According to r2SCAN+rVV10, from the Fermi surface, Y2Mg2Ru (space group I4/mmm) has a ⟨ħω_p⟩ of 4.46 eV.
According to r2SCAN, from the Fermi surface, Ti5Ru6Sb3 (space group R3m) has a ⟨ħω_p⟩ of 1.79 eV.
According to r2SCAN, from the Fermi surface, NbIr2B2 (space group Cc) has a ⟨ħω_p⟩ of 2.45 eV.
According to r2SCAN, from the Fermi surface, FeCoP (space group Pnma) has a ⟨ħω_p⟩ of 2.27 eV.
At the r2SCAN, from the Fermi surface level, CaCu4Zn (space group P-6m2) shows a ⟨ħω_p⟩ of 6.58 eV.
At the r2SCAN, from the Fermi surface level, Sc4B3C (space group R-3m) shows a ⟨ħω_p⟩ of 3.20 eV.
At the r2SCAN+rVV10, from the Fermi surface level, MoIn10S2 (space group P3m1) shows a ⟨ħω_p⟩ of 6.70 eV.
At the PBE, from the Fermi surface level, Ta2Ru3RhB4 (space group P1) shows a ⟨ħω_p⟩ of 1.82 eV.
According to r2SCAN, from the Fermi surface, D024 ThPd3 has a ⟨ħω_p⟩ of 3.09 eV.
At the r2SCAN+rVV10, from the Fermi surface level, Ca3Pd2H7 (space group I4/mmm) shows a ⟨ħω_p⟩ of 3.99 eV.
According to r2SCAN, from the Fermi surface, MnNiAsP (space group P3m1) has a ⟨ħω_p⟩ of 4.65 eV.
According to r2SCAN, from the Fermi surface, PdBe (space group P213) has a ⟨ħω_p⟩ of 4.65 eV.
At the r2SCAN, from the Fermi surface level, WMn2B4 (space group Immm) shows a ⟨ħω_p⟩ of 4.60 eV.
At the r2SCAN, from the Fermi surface level, Zr3AsSe3 (space group Pm-3m) shows a ⟨ħω_p⟩ of 4.74 eV.
At the r2SCAN+rVV10, from the Fermi surface level, Nb3P2Te2 (space group R-3m) shows a ⟨ħω_p⟩ of 3.08 eV.
According to r2SCAN, from the Fermi surface, Pa3Co4Ni2Ga5 (space group Immm) has a ⟨ħω_p⟩ of 2.76 eV.
At the PBEsol, from the Fermi surface level, Ba3Pd2Bi2S (space group P63/mmc) shows a ⟨ħω_p⟩ of 3.34 eV.
At the r2SCAN+rVV10, from the Fermi surface level, ZrSb (space group Cmcm) shows a ⟨ħω_p⟩ of 2.03 eV.
According to r2SCAN, from the Fermi surface, Ca5Pd2 (space group C2/c) has a ⟨ħω_p⟩ of 2.69 eV.
At the r2SCAN+rVV10, from the Fermi surface level, Hf2BCl2 (space group P-3m1) shows a ⟨ħω_p⟩ of 3.98 eV.
At the PBE, from the Fermi surface level, LuRh3B2 (space group P6/mmm) shows a ⟨ħω_p⟩ of 4.74 eV.
At the r2SCAN+rVV10, from the Fermi surface level, PtTe (space group R-3m) shows a ⟨ħω_p⟩ of 6.19 eV.
At the r2SCAN, from the Fermi surface level, Na5SnTe (space group P63/mmc) shows a ⟨ħω_p⟩ of 2.41 eV.
According to r2SCAN, from the Fermi surface, KRhGe (space group P4/nmm) has a ⟨ħω_p⟩ of 1.84 eV.
According to r2SCAN+rVV10, from the Fermi surface, ZrIr3B4 (space group P63/m) has a ⟨ħω_p⟩ of 3.07 eV.
According to r2SCAN+rVV10, from the Fermi surface, Zr5Te4 (space group I4/m) has a ⟨ħω_p⟩ of 2.50 eV.
According to r2SCAN+rVV10, from the Fermi surface, K2PdH3 (space group Immm) has a ⟨ħω_p⟩ of 3.37 eV.
At the r2SCAN, from the Fermi surface level, La4Ru3 (space group I-43d) shows a ⟨ħω_p⟩ of 0.87 eV.
According to r2SCAN+rVV10, from the Fermi surface, MoPb12S2 (space group R3m) has a ⟨ħω_p⟩ of 6.81 eV.
At the r2SCAN, from the Fermi surface level, Na2PdH2 (space group I4/mmm) shows a ⟨ħω_p⟩ of 1.69 eV.
At the r2SCAN, from the Fermi surface level, LuFeB2 (space group Pnma) shows a ⟨ħω_p⟩ of 0.93 eV.
According to PBE, from the Fermi surface, Fe3Ge (space group Pm-3m) has a ⟨ħω_p⟩ of 3.63 eV.